Task: estimate the r2SCAN with semicore states result for an O atom (bonded to 1 In, 1 Ga and 2 Zn at 1.88 to 2.18 Å) in amorphous InGaZnO4 (cooled at 270 K/ps) (defect-free, quenched sample 3) (remark: such values missed their lab check; a learned potential made the glass).
Answer: quadrupole coupling C_Q of ¹⁷O 2.33 MHz